Computed values

MgTiRhTl in F-43m
functional: evGW0@r2SCAN
calculated direct gap E_g,dir: 1.229 eV

In3Al4P4As3 in R3m, under 4 GPa pressure
functional: DD-r2SCANH
calculated direct gap E_g,dir: 2.273 eV

Al3As2Sb in Pmn21
functional: PBEsol+D3(BJ)
calculated direct gap E_g,dir: 0.666 eV

AgZn2InO4 in I-42m
functional: r2SCANh
calculated direct gap E_g,dir: 0.902 eV

LaSi2NbO8 in I-4
functional: DSH+SOC
calculated direct gap E_g,dir: 4.933 eV

CuBC4N4 in P-43m, +2.4% biaxial (111) strain at constant perpendicular cell length
functional: DFT (LDA)
calculated direct gap E_g,dir: 3.447 eV

ZnAs2 in Pna21, at the lattice parameters of ZnP2
functional: DFT (LDA)
calculated direct gap E_g,dir: 1.489 eV
experimental value: unstrained ZnAs2 (P21/c): band gap 0.9 eV (298 K)

Ga5AlP6 in P31m, at the lattice parameters of Ga5AlAs6
functional: AM05
calculated direct gap E_g,dir: 1.069 eV